HSE06 on r²SCAN geometries predicts that a Zn atom (bonded to 4 O; to 5 O without the defect; 3.02 Å from the defect) at an O vacancy holding one H (charge +1; as H on metal; the missing O was bonded to 4 Zn; nearest metals Zn at 2.0 Å, Zn at 2.0 Å, Zn at 2.0 Å, Zn at 3.0 Å and Zn at 3.4 Å) in amorphous 1:1:4 indium-gallium-zinc oxide (remark: such values missed their lab check; a learned potential made the glass) has an electric quadrupole interaction constant C_Q(⁶⁷Zn) of -5.6 MHz.
r²SCAN gives a Zn atom (bonded to 4 O; to 5 O without the defect; 2.38 Å from the defect) at an O vacancy holding one H (charge -1; as H on metal; the missing O was bonded to 1 In, 1 Ga and 2 Zn; nearest metals Zn at 1.9 Å, Ga at 1.9 Å, In at 2.3 Å, Zn at 2.4 Å and Ga at 3.5 Å) in a-InGaZnO4 (low density, 5.53 g/cc) (remark: such values missed their lab check; a learned potential made the glass; it may ionize in a larger cell; metals trap two of the electrons, and in HSE06 such forms are almost never as stable as charge +1) an electric quadrupole interaction constant C_Q(⁶⁷Zn) of -15.4 MHz and a η (EFG) of 0.69.
LAK on r²SCAN geometries gives a Zn atom (bonded to 4 O; 3.95 Å from the defect) at interstitial H (charge +1; as a hydroxyl; nearest metals Zn at 2.6 Å, In at 2.6 Å, In at 2.8 Å, Zn at 2.8 Å and Ga at 3.0 Å) in amorphous 1:1:2 indium-gallium-zinc oxide (remark: such values missed their lab check; a learned potential made the glass) an electric quadrupole interaction constant C_Q(⁶⁷Zn) of -9.1 MHz.
r²SCAN predicts that a Zn atom (bonded to 4 O; 2.49 Å from the defect) at interstitial H (charge -1; as a hydroxyl; nearest metals Zn at 2.3 Å, Zn at 2.3 Å, Zn at 2.4 Å, Zn at 2.5 Å and Zn at 2.7 Å) in amorphous In-Zn oxide (In:Zn = 1:3) (remark: such values missed their lab check; a learned potential made the glass; it may ionize in a larger cell; metals trap two of the electrons, and in HSE06 such forms are almost never as stable as charge +1; includes a lasting rearrangement of the glass) has an electric quadrupole interaction constant C_Q(⁶⁷Zn) of 13.2 MHz and a η (EFG) of 0.68.
r²SCAN predicts that a Zn atom (bonded to 4 O at 1.92 to 2.16 Å) in amorphous 1:3:2 indium-gallium-zinc oxide (quenched, defect-free, sample ID 5) (remark: such values missed their lab check; a learned potential made the glass) has an electric quadrupole interaction constant C_Q(⁶⁷Zn) of 24.3 MHz and a η (EFG) of 0.50.
r²SCAN gives a Zn atom (bonded to 4 O; 3.28 Å from the defect) at interstitial H (charge -1; as H on metal; nearest metals Ga at 1.6 Å, Zn at 2.0 Å, Zn at 2.1 Å, Zn at 3.2 Å and Zn at 3.3 Å) in amorphous 1:3:6 indium-gallium-zinc oxide (remark: such values missed their lab check; a learned potential made the glass; usually not the lowest form at this charge) an electric quadrupole interaction constant C_Q(⁶⁷Zn) of 18.7 MHz and a η (EFG) of 0.37.
LAK on r²SCAN geometries predicts that a Zn atom (bonded to 4 O; 2.93 Å from the defect) at interstitial H (charge +1; as a hydroxyl; nearest metals Zn at 2.3 Å, Zn at 2.4 Å, Zn at 2.5 Å, Zn at 2.7 Å and Zn at 2.7 Å) in amorphous gallium zinc oxide with an atomic Ga:Zn ratio of 1:5 (remark: such values missed their lab check; a learned potential made the glass; includes a lasting rearrangement of the glass) has an electric quadrupole interaction constant C_Q(⁶⁷Zn) of 20.3 MHz.